Computed values

[HSE06] α-Al2O3, complex formed by aluminum-site zinc and oxygen-site carbon, charge 0, spin 1/2, about C1 symmetry, nucleus: Al with 5 O at 1.87 to 1.98 Å and 1 C at 1.94 Å, 1.94 Å from the atom with the most spin (remark: this charge is never the stable one; the isotropic part lacks core polarization): a_iso(²⁷Al) = -37.6 MHz, ²⁷Al anisotropic hyperfine constant b (A∥ = a + 2b) = -0.47 MHz
[harmonic transition-state theory on r2SCAN+rVV10//rev-vdW-DF2] dissociation of adsorbed Mo(CO)6 into adsorbed Mo(CO)5 and CO on the Si-terminated (112) surface of tetragonal MoSi2 carrying 4.8 H atoms per nm², lateral cell area: 1.65 nm² (remark: the same calculation in rev-vdW-DF2 missed its lab check on clean surfaces' barriers; any barrier to entering the layer is left out; may be too fast, as any rise to the separated fragments isn't counted): log10 of the reactive uptake coefficient at 300 °C, excluding site blocking by the layer = -7.7
[rev-vdW-DF2] Al(CH3)Cl/RuAl(110) with mixed Al/Ru termination (remark: this method missed its lab check): ΔEf [Al(s), CH4(g), HCl(g), H2(g) reference] = -2.27 eV
[RPBE on rescaled PBEsol geometries] Cu (Fm-3m), adsorbed atomic P on the (111) surface, unreconstructed, with the A step (close-packed, with a square microfacet), on the vicinal (557) surface with terraces 12.4 Å wide, one P per 7.6 Å of step, with P at the step, bonded to 2 Cu of the step's foot, 2 Cu of the step's edge and 1 Cu of the terrace (remark: not checked against measurements): E − E(most stable terrace site) = -0.78 eV
[HSE06 on r2SCAN geometries] Si (No. 227), Ti_i at the core of the vacancy-type Frank partial dislocation, Burgers vector 1/3⟨111⟩, line along ⟨110⟩, fault plane (111), core structure: 5/7 ring, with every atom fourfold, one defect per 15.4 Å of line (remark: the same calculation in r2SCAN missed its lab check): dislocation binding energy for a Fermi level 0.17 eV above the valence band maximum, positive if attractive = 0.63 eV, dislocation binding energy for a Fermi level 0.92 eV above the valence band maximum, positive if attractive = 0.96 eV
[HSE06 on r2SCAN geometries] a-In–Ga–Zn–O with cation ratio In:Ga:Zn = 3:2:1, O atom (bonded to 2 In and 1 Ga; 2.68 Å from the defect) at interstitial H (charge -1; as H on metal; nearest metals Zn at 1.8 Å, In at 1.9 Å, Ga at 2.6 Å, Ga at 3.0 Å and In at 3.0 Å) (remark: such values missed their lab check; a learned potential made the glass; usually not the lowest form at this charge): oxygen-17 quadrupolar coupling C_Q = 5.02 MHz
[r2SCAN] GaAs, complex formed by an arsenic vacancy and gallium-site silicon, charge 0, Cs symmetry, local vibrational mode: the highest of 3: KE(defect Si)/KE(mode) = 0.71, fraction of the mode's kinetic energy on an As atom 2.44 Å from the defect's Si (larger fraction of 2 such atoms) = 0.13, proportion of the vibrational mode's kinetic energy carried by an As neighbour 2.44 Å away from the Si of the defect (lesser share of 2 such neighbours) = 0.13, angular deviation from ⟨110⟩ of the motion of the silicon atom in the defect = 0 °
[ωB97M-V//ωB97X-D3(BJ)] gaseous ScCl3(py), name: trichloro(pyridine)scandium: C(2p) character of the attached electron's orbital at the anion's equilibrium geometry = 70 %, N(2p) character of the attached electron's orbital at the anion's equilibrium geometry = 20 %, Sc(3d) character of the attached electron's orbital at the anion's equilibrium geometry = 5 %, proportion of the additional electron's orbital in the relaxed negative ion not described by the free atoms' occupied shells = 4 %, rms radius of the added electron's orbital at the anion equilibrium geometry = 2.1 Å
[optB88-vdW on rev-vdW-DF2 geometries] clean Ta(110), ordered monolayer of the alcohol C10H5F17O (R-OH → RO* + ½ H2, R = 1H,1H,2H,2H-perfluorodecyl), surface density 3.72 molecules per nm², 2 in each cell (remark: not checked against measurements; noisy by about 0.05 eV): work function Φ of the uncoated substrate = 4.99 eV
[LDA] Zn0.67Mg0.33O with 4.17% cation-site In doping compensated by 2.08% cation-site vacancies in the layered-hexagonal (h-BN-type) phase, layers held planar, relaxed lattice parameters and positions (zero stress), one Zn29Mg16In2O48 SQS, no configurational averaging (remark: not checked against measurements): E − Ewz = 23.0 meV per formula unit
[optB88-vdW//rev-vdW-DF2] reaction Ni(CH2CHCH2)(Cp)* → Ni(cyclo[CCHCHCHCH])(CH2CHCH2)* + H* on Al/Ni-terminated NiAl(110) precovered with 3.0 (Cp) per nm², lateral cell area: 1.64 nm² (remark: the same calculation in rev-vdW-DF2 missed its lab check on clean surfaces' barriers): forward barrier Ea,fwd, referenced to the adsorbed reactant = 1.76 eV, transition-state energy referenced to the vapour-phase reactant = 1.05 eV
[optB88-vdW//rev-vdW-DF2] CH3CH(CH3)OH* → CH3CH(CH2)OH* + H* on Rh(111) with 2.5 Me-amd per nm², 1.57 nm² cell, Me-amd: N,N'-dimethylacetamidinate (remark: the same calculation in rev-vdW-DF2 missed its lab check on clean surfaces' barriers; any barrier to entering the layer is left out): transition-state energy referenced to the vapour-phase reactant = -0.10 eV